Computed values

| Crystal | Space group | System | Theory | Remark | Result |
|---|---|---|---|---|---|
| tantalum disilicide (TaSi2) | P6222 | interstitial phosphorus diffusion, via a kick-out step in which P replaces a lattice Si atom | PBEsol on rescaled r2SCAN geometries | not checked against measurements | Em along [001] (no ZPE) 0.66 eV; diffusion barrier along [001] with r2SCAN zero-point correction 0.63 eV |
| Ti5Si3 | P63/mcm | He migration by the interstitial mechanism | PBEsol on rescaled r2SCAN geometries | not checked against measurements | Em along [001] (no ZPE) 0.44 eV; diffusion barrier along [001] with r2SCAN zero-point correction 0.38 eV |
| tantalum (Ta) | P42/mnm | interstitial helium diffusion | RPBE on rescaled r2SCAN geometries | not checked against measurements | Em along [001] (no ZPE) 0.49 eV; diffusion barrier along [001] with r2SCAN zero-point correction 0.47 eV |
| dititanium nitride (Ti2N) | P42/mnm | interstitial iodine diffusion | r²SCAN | not checked against measurements; the lowest interstitial has a host atom off its site, which may take a high barrier to reach; in the undisturbed crystal it would dissolve less, bind to vacancies more strongly and perhaps move faster; the small cell strains the interstitial, raising its energy; the small cell strains the saddle, raising its energy; reaching this path from the most stable site may cost more | Em along [001] (no ZPE) 0.53 eV; ZPE-corrected diffusion barrier along [001] 0.52 eV |